DFT results

MoY6O12 (space group R-3), Hf_Y center, 1 in 12 / r²SCAN (remark: doubtful: two programs disagree under PBEsol) / largest local spin magnetic moment μ_spin 0.599 μB